Calculated properties

Compound	Space group	System	Theory	Remark	Result
tetragonal PbSe₂	I4/mcm, #140	holes	r2SCAN + SOC	The undoped crystal's own electrons and holes change the coefficient by 10 μV/K or more up to 10²⁰ per cm³ at 300 K, up to 10²⁰ at 600 K and up to 10²⁰ at 900 K, and the second set's often at heavier doping and lower temperature too. Those values, of which some even have their sign reversed, hang on the overlap, and on giving electrons and holes the same relaxation time. r2SCAN can close a real gap. HSE06 gives these bands no gap	Seebeck coefficient (1e+18 cm⁻³ doping, 300 K) -26 uV/K; Seebeck coefficient (1e+19 cm⁻³ doping, 300 K) -17 uV/K; Seebeck coefficient (1e+20 cm⁻³ doping, 300 K) 65 uV/K; Seebeck coefficient (1e+21 cm⁻³ doping, 300 K) 26 uV/K
pyrochlore In₂Si₂O₇	-	-	DFT (r2SCAN)	-	average In vibrational frequency ω_av 158 cm^-1; average Si vibrational frequency ω_av 487 cm^-1; average O vibrational frequency ω_av 523 cm^-1
trigonal BaMg₂Bi₂	P3̄m1, #164	at a temperature of 300 K	r2SCAN+rVV10	-	lattice thermal conductivity along the a axis within a single 100 nm grain 4.7 W m⁻¹ K⁻¹; lattice thermal conductivity along the b axis within a single 100 nm grain 4.7 W m⁻¹ K⁻¹; grain-interior phonon thermal conductivity parallel to c at 100 nm grain size 4.4 W m⁻¹ K⁻¹
cubic ordered Ba₀.₇₅Sr₀.₂₅O	Pm3̄m, #221	-	DFT (r2SCAN)	has imaginary modes; without LO-TO splitting	ω_max(Γ) 234 cm^-1